Computed values

[DFT-PBEsol] rhombohedral BeMg6Te7 in R3 (remark: without LO-TO splitting): highest phonon wavenumber at q = 0 (without LO–TO splitting) = 417 cm^-1
[MACE-MPA-0 (machine-learned potential)] rhombohedral Ca2TaZrO6 in R3 (remark: without LO-TO splitting): highest phonon wavenumber at q = 0 (without LO–TO splitting) = 612 cm^-1
[PET-OMat-S (machine-learned potential)] monoclinic FeCo2Te4 in C2/m (remark: without LO-TO splitting): highest phonon wavenumber at q = 0 (without LO–TO splitting) = 219 cm^-1
[DFT-PBEsol] trigonal Ir7Ni2 in P-31m (remark: without LO-TO splitting): highest phonon wavenumber at q = 0 (without LO–TO splitting) = 230 cm^-1
[rVV10] trigonal ZrMo2Se8 in P-3m1 (remark: without LO-TO splitting): highest phonon wavenumber at q = 0 (without LO–TO splitting) = 349 cm^-1
[DFT-PBEsol] tetragonal Pt4Zn3Al in I4/mmm (remark: without LO-TO splitting): highest phonon wavenumber at q = 0 (without LO–TO splitting) = 308 cm^-1
[PET-OMAD-S (machine-learned potential)] tetragonal VTa8 in I4/mmm (remark: without LO-TO splitting): highest phonon wavenumber at q = 0 (without LO–TO splitting) = 185 cm^-1
[PET-OMat-S (machine-learned potential)] Fe3PtNi4 in Pmmm (remark: without LO-TO splitting): highest phonon wavenumber at q = 0 (without LO–TO splitting) = 279 cm^-1
[DFT-PBEsol] trigonal Ti4Si2CN in P-3m1 (remark: without LO-TO splitting): highest phonon wavenumber at q = 0 (without LO–TO splitting) = 663 cm^-1
[PET-OMAD-S (machine-learned potential)] tetragonal Ta3Pt4 in I4/mmm (remark: without LO-TO splitting): highest phonon wavenumber at q = 0 (without LO–TO splitting) = 186 cm^-1
[DFT-PBEsol] hexagonal Zr2PtPdGa2 in P-6m2 (remark: without LO-TO splitting): highest phonon wavenumber at q = 0 (without LO–TO splitting) = 259 cm^-1
[MACE-MPA-0 (machine-learned potential)] tetragonal Lu2HfN2S2 in I4/mmm (remark: without LO-TO splitting): highest phonon wavenumber at q = 0 (without LO–TO splitting) = 733 cm^-1